formula	space group	method	remark	mixing energy relative to SnSiO4 and GeSiO4 in the P21 structure [meV per atom]
SnGeSi2O8	P1, No. 1	PW91	doubtful: it includes the strain energy of another functional's geometry	-1.439